First-principles data

Q: What does r2SCAN ΔSCF give for a Cd vacancy complexed with Br substituting for Te in CdTe (charge -1, atom: Cd with 3 Te at 2.82 Å and 1 Br at 2.84 Å, 2.8 Å from the defect) (remark: such values missed their lab check, which had only other elements)?
A: The ΔBE(Cd 3d) vs. defect-free bulk is 0.05 eV, the initial-state contribution to the Cd 3d core-level shift relative to the perfect crystal is -0.05 eV and the core-hole screening component of the cadmium 3d XPS chemical shift vs. the defect-free crystal is 0.10 eV.